[r2SCAN+rVV10] Tl2NpPuS4 [P2/m]: density of states effective mass for electrons = 8.2 mₑ, effective density of states for electrons at T = 300 K = 5.9e+20 per cm³, CB1–CB2 separation within the CBM spin channel = 0.06 eV, m_h = 1.1 mₑ, m_h* (DOS) = 2.1 mₑ, effective DOS N_v (T = 300 K) = 7.5e+19 per cm³
[r2SCAN+rVV10] HgCd₄Cl₈ [C2/m]: calculated spin-orbit-corrected direct band-gap energy = 2.98 eV
[r2SCAN+rVV10 shifted to the HSE06 gap] Tl₂BaThSe₄ [P2/m]: calculated onset–gap separation (E_onset − E_gap) = 0.57 eV, absorption threshold for vertical transitions at α = 10 μm⁻¹ = 3.20 eV, optical absorption coefficient for vertical transitions at a wavelength of 589 nm = 0.17 per μm, ideal solar conversion efficiency of a 0.5 micron thick PV cell without phonon-assisted absorption = 12.0 %
[r2SCAN+rVV10 shifted to the HSE06 gap] C₁₅H₉Br₂NO₃ [P-1]: calculated onset–gap separation (E_onset − E_gap) = 0.05 eV, absorption threshold for vertical transitions at α = 10 μm⁻¹ = 2.57 eV, optical absorption coefficient for vertical transitions at a wavelength of 589 nm = 0.00 per μm, ideal solar conversion efficiency of a 0.5 micron thick PV cell without phonon-assisted absorption = 10.4 %
[r²SCAN] La₂Ir₅Ga₂ [R-3m]: mean net atomic charge of La from Bader analysis = 1.58 e, mean net atomic charge of Ir from Bader analysis = -0.84 e, mean net atomic charge of Ga from Bader analysis = 0.52 e
[r2SCAN+rVV10] C₅H₁₀N₂O₂ [P2₁/c]: avg. Bader vol. (C) = 7.2 Å^3, avg. Bader vol. (H) = 5.2 Å^3, avg. Bader vol. (O) = 16.3 Å^3, avg. Bader vol. (N) = 18.1 Å^3
[r²SCAN] Ti₅Ta₄Nb [C2/m]: electronic density of states N(E_F) with SO coupling = 1.41 per eV per atom, cohesive energy E_c including the spin-orbit interaction = 5.90 eV/atom
[r²SCAN] Cu3GaS4 [I-42m]: unscreened intraband plasma energy = 3.62 eV, ħω of the lowest plasmon = 1.95 eV, width Δ(ħω) of the transparency band above the plasmon = 0.43 eV, total solar absorptance of an opaque surface = 51 %, T_vis of a 10 nm film = 91 %, bandwidth of hyperbolic dispersion = 0.00 eV